GGA-PBEsol gives the titanium tantalum chromium carbide TiTaCr2C3 (Cm) a shear elastic modulus of 158 GPa and an elastic modulus (E) of 391 GPa. r2SCAN meta-GGA predicts that intermetallic TaOsIr2 (Cmcm) has a square root of the Fermi-surface average of v_F² of 4.27 10⁵ m/s, a plasma frequency for light polarized along a of 4.17 eV, a b-axis plasma frequency of 4.74 eV and a c-axis plasma frequency of 4.74 eV. r2SCAN meta-GGA predicts that the gallium aluminum oxide GaAl5O9 (C2/m) has an enthalpy of formation of -3.08 eV atom⁻¹. r2SCAN meta-GGA predicts that intermetallic PtCu2Be8Zn (R3m) has an energy above the lowest-energy combination of other phases of 36 meV atom⁻¹ and a density of states at the Fermi energy of 0.14 per eV per atom.